Computed values

* Al₂F₇K in Cmmm: HSE06 calculated band gap 8.84 eV
* AlBaPtSn₂ in Imm2, at the lattice parameters of BaPtInSn₂: optB88-vdW calculated band gap 0.00 eV
* Al₄N₂PSb in Pm, +0.5% uniaxial deformation along [001]: HSE06 calculated band gap 0.00 eV
* Er2O2S in P-3m1: WC calculated band gap 0.00 eV
* I₄Li₂NaTl in Cmmm: DD-r2SCANH calculated band gap 4.72 eV
* CdPt₂Ru in P4/mmm: HISS calculated band gap 0.00 eV
* AgPd₂Sr₂ in Immm, +2.25% shear, axes [010] and [100]: HSE03 calculated band gap 0.00 eV
* BFS in R3m: mTASK calculated band gap 5.04 eV
* Ba4SSe3 in Cmmm, +2.4% biaxial strain in the (100) plane: HSE06 calculated band gap 2.85 eV
* C₂CdNiO₆ in R3̄, biaxially strained by +2% in the (0001) plane: r2SCAN calculated band gap 2.96 eV
* GaInTe₂ in P3m1, biaxially strained by +2.4% in the (0001) plane: HSE06+D3(BJ) calculated band gap 0.40 eV
* Bi₂SSe₂ in R3̄m: HSE06+D3 calculated band gap 0.90 eV
* Cs2NaAlBr5F in I4mm: r2SCAN calculated band gap 3.54 eV
* MoNbPd in P4/nmm, biaxially strained by -2% in the (001) plane: HSE06 calculated band gap 0.00 eV
* PtS₃Se₃Sn₂ in Cm, biaxially strained by +1% in the (001) plane: DD-r2SCANH calculated band gap 1.61 eV
* Si₇Sn in Pmm2, P = 1.5 GPa: TASK calculated band gap 0.65 eV